{"formula": "Si-O bond breaking by F⁻(aq) in SiO2 modeled as a Si(OH)3-OSi(OH)3 cluster", "case": "plus 4 explicit H2O, etchant conc. 1 M, proceeding associatively", "xc": "ωB97M-V/SMD//B3LYP-D4", "remark": "this method missed its lab check", "gas-phase electronic part of the Gibbs energy barrier at 25 °C [kJ/mol]": 23.7, "continuum solvation part of the Gibbs energy barrier at 25 °C [kJ/mol]": 24.5, "zero-point part of the Gibbs energy barrier at 25 °C [kJ/mol]": 3.8, "thermal enthalpy part of the Gibbs energy barrier at 25 °C [kJ/mol]": -2.7, "entropic (-TΔS) part of the Gibbs energy barrier at 25 °C [kJ/mol]": 6.2}
{"formula": "gaseous AlCl2(NMe2)", "case": "name: dichloro(dimethylamido)aluminium", "xc": "ωB97M-V//ωB97X-D3(BJ)", "Al 3s share of the extra electron's orbital in the relaxed anion [%]": 32, "Al 3p share of the extra electron's orbital in the relaxed anion [%]": 32, "Cl 3p share of the extra electron's orbital in the relaxed anion [%]": 14, "N 2p share of the extra electron's orbital in the relaxed anion [%]": 9, "share of the extra electron's orbital in the relaxed anion that lies outside the free atoms' occupied shells [%]": 9, "root-mean-square radius of the extra electron's orbital in the relaxed anion [Å]": 2.2}